Simulation summary

LiNbO3-type lithium tantalate, hydrogen substitutional on oxygen, using elemental reference phases for the atomic chemical potentials
functional: r2SCAN with HSE06 band edges
remark: not checked against measurements
formation energy with the Fermi level at midgap: 3.51 eV
q minimizing the formation energy E$_f$(q) at E$_F$ = E$_g$/2 above the VBM: 1 e